Simulation summary

| formula | space group | case | functional | net magnetic moment of the simulation cell (spin only) [μB] | largest atomic spin magnetic moment [μB] |
|---|---|---|---|---|---|
| AmOCl | P4/nmm | neutral O vacancy, 24-atom cell | HSE12 | 50 | 5.476 |